O8 W3 (Cmmm), biaxial ε∥ = -0.75%, (001) plane by AM05 → density of states within about 0.4 eV of the Fermi level 0.305 states/eV per atom, energy relative to the unstrained cell 2.961 meV/atom, mean in-plane stress, positive in tension -6.008 GPa
MnWO4 (Cmmm), no spin by WC → density of states within about 0.4 eV of the Fermi level 0.766 states/eV per atom
CuMn2S4 (Fd-3m), at 1.5 GPa by AM05 → density of states within about 0.4 eV of the Fermi level 0.644 states/eV per atom, spin polarisation near the Fermi level -16.93 %, largest spin moment on one atom 2.821 μB
Fe1 Ge1 S1 Se1 (Pmc21) by PBEsol (remark: not the ground state) → density of states within about 0.4 eV of the Fermi level 0.869 states/eV per atom, spin polarisation near the Fermi level -63.81 %, largest spin moment on one atom 3.181 μB
Mo1 Nb1 O8 V2 (Pmmm), biaxial ε∥ = +0.8%, (001) plane by PBE → density of states within about 0.4 eV of the Fermi level 0.529 states/eV per atom, spin polarisation near the Fermi level 62.48 %, largest spin moment on one atom 1.274 μB, energy relative to the unstrained cell 1.967 meV/atom, mean in-plane stress, positive in tension 3.898 GPa
N6 Ta5 (P63/mcm) by PBEsol (remark: doubtful) → density of states within about 0.4 eV of the Fermi level 0.274 states/eV per atom
Co2 Ni1 Ru1 Si8 (R3m) by r²SCAN → density of states within about 0.4 eV of the Fermi level 0.291 states/eV per atom
W2V5N7 (P-6m2) by SCAN → density of states within about 0.4 eV of the Fermi level 0.333 states/eV per atom
FePt2Ni9 (P4/mmm), +1% uniaxial strain along [001] by PBE → density of states within about 0.4 eV of the Fermi level 1.279 states/eV per atom, spin polarisation near the Fermi level -55.04 %, largest spin moment on one atom 2.911 μB, energy relative to the unstrained cell 0.408 meV/atom, uniaxial stress, positive in tension 1.454 GPa
Mg2Pt (P6222), -2% biaxial strain in the (10-10) plane by WC → density of states within about 0.4 eV of the Fermi level 0.328 states/eV per atom
Co1 Ni3 Si8 (R-3m) by PBE → density of states within about 0.4 eV of the Fermi level 0.203 states/eV per atom
Al9 Ca1 Pt2 (P6/mmm), biaxial ε∥ = -1%, (0001) plane by PBEsol (remark: doubtful) → density of states within about 0.4 eV of the Fermi level 0.305 states/eV per atom
Fe2 Mn1 Ni8 Pd1 (P4mm), +0.75% strain applied along the [001] axis by PBE → density of states within about 0.4 eV of the Fermi level 0.864 states/eV per atom, spin polarisation near the Fermi level -43.26 %, largest spin moment on one atom 3.361 μB, energy relative to the unstrained cell 0.296 meV/atom, uniaxial stress, positive in tension 1.147 GPa
Bi1 Li1 Pd2 (Pm-3m) by PBE → density of states within about 0.4 eV of the Fermi level 0.378 states/eV per atom
O8 Ti3 W1 (Cm), biaxial ε∥ = -2.4%, (001) plane by LDA (remark: doubtful: the cell's symmetry or starting geometry may have kept it from a lower structure) → density of states within about 0.4 eV of the Fermi level 0.309 states/eV per atom, energy relative to the unstrained cell 30.47 meV/atom, mean in-plane stress, positive in tension 0.397 GPa
Sn4SSe4Te3 (Pm) by LDA → density of states within about 0.4 eV of the Fermi level 0.419 states/eV per atom
Nb3WO8 (P2/m), +2% biaxial strain in the (001) plane, other dimensions held by r²SCAN → density of states within about 0.4 eV of the Fermi level 0.445 states/eV per atom, mean in-plane stress, positive in tension 10.44 GPa
C12 Cd1 Na1 (P6/mmm) by PBEsol → density of states within about 0.4 eV of the Fermi level 0.155 states/eV per atom
Au1 Sc1 Si1 (P-6m2) by r²SCAN (remark: doubtful) → density of states within about 0.4 eV of the Fermi level 0.175 states/eV per atom
Co6 Ge6 Zr1 (P6/mmm) by PBEsol → density of states within about 0.4 eV of the Fermi level 0.732 states/eV per atom
B2 PdMn (Pm-3m) by RPBE (remark: doubtful) → density of states within about 0.4 eV of the Fermi level 0.568 states/eV per atom
C6 Mo1 Ta5 (Cmmm) by LAK → density of states within about 0.4 eV of the Fermi level 0.345 states/eV per atom
ordered Si1.5Ge0.5C (P3m1), pressure: 4 GPa by MS2 (remark: doubtful: the average over energy may be far from the value at the Fermi level itself, and can even change the other way) → density of states within about 0.4 eV of the Fermi level 0.197 states/eV per atom
In1 Mo4 Se8 (F-43m) by PBEsol (remark: doubtful) → density of states within about 0.4 eV of the Fermi level 0.383 states/eV per atom, spin polarisation near the Fermi level -20.91 %
ordered Ta0.5Nb0.5O2 (Pmmm), +1% strain applied along the [010] axis by TPSS → density of states within about 0.4 eV of the Fermi level 0.403 states/eV per atom
Cu1 Fe3 Zn4 (Im-3m) by PBEsol (remark: not the ground state) → density of states within about 0.4 eV of the Fermi level 1.102 states/eV per atom, largest spin moment on one atom 2.157 μB
Cr1 Hf4 N6 Nb1 (P-3m1), +2.4% strain applied along the [0001] axis by r²SCAN+rVV10 → density of states within about 0.4 eV of the Fermi level 0.294 states/eV per atom, spin polarisation near the Fermi level -4.32 %, largest spin moment on one atom 2.345 μB
Au5Cu3Sn8 (P2/m) by vdW-DF2 → density of states within about 0.4 eV of the Fermi level 0.450 states/eV per atom
pyrite-type PdS2 (Pa-3) by PBE+D3(BJ) → density of states within about 0.4 eV of the Fermi level 0.563 states/eV per atom, energy relative to the Pbca structure 15.65 meV/atom
Co1 Ir1 Pt1 Ru1 Si8 (Pmm2), biaxial ε∥ = -2.4%, (001) plane by PBEsol → density of states within about 0.4 eV of the Fermi level 0.357 states/eV per atom
Ag2Li4BiSb (P4/nmm), -1% uniaxial strain along [100] by LDA → density of states within about 0.4 eV of the Fermi level 0.167 states/eV per atom, energy relative to the unstrained cell 0.443 meV/atom, uniaxial stress, positive in tension -0.750 GPa
Al1 As3 B2 (P-6m2), pressure: 2 GPa by LDA → density of states within about 0.4 eV of the Fermi level 0.255 states/eV per atom